Computed values

Formula & Space group & Case & Method & Remark & Isotropic ⁶⁹Ga hyperfine coupling a [MHz] & Axial ⁶⁹Ga hyperfine coupling b (A∥ = a + 2b) [MHz] \\
\hline
wurtzite GaN & P63mc & interstitial Ir, charge +2, spin 1/2, about Cs symmetry, nucleus: Ga with 3 N at 1.86 to 2.08 Å and 1 Ir at 2.33 Å, 2.33 Å from the atom with the most spin, mean of 2 alike & HSE06 hybrid DFT & this charge is never the stable one; the isotropic part lacks core polarization & -14.7 & 1.79 \\